DFT results

When CaY2Pd (space group #123) is calculated with r²SCAN+rVV10, the density of states within about 0.4 eV of the Fermi energy is 0.956 states/eV per atom.

When a neutral Va_Cu center in Ba2CuO2F2 (space group #139) (35-atom cell) is calculated with r²SCAN, the density of states within about 0.4 eV of the Fermi energy is 0.123 states/eV per atom.